crystal  case  method  remark  mean CN_eff(Hf)  average nearest-neighbor bond length of Hf [angstrom]  mean QTAIM charge of Hf [e]  average change in host bond vectors far from the dopant sites [angstrom]
freestanding anatase (I41/amd) TiO2 (101) slab with 6 cation layers  2×1 cell, bare, 1 Hf_Ti per 39 Å² cell, dopants in the middle layers  r2SCAN+rVV10  not checked against measurements  6.0  2.039  2.63  0.01